Computed values

1. reduced-density amorphous InGaZnO₄ (ρ = 5.53 g cm⁻³), Ga atom (bonded to 5 O at 1.83 to 2.04 Å), defect-free, quenched sample 7: r2SCAN (remark: such values missed their lab check; a learned potential made the glass) ⁷¹Ga quadrupole coupling C_Q (eQV_zz/h) 13.7 MHz, electric field gradient asymmetry parameter 0.68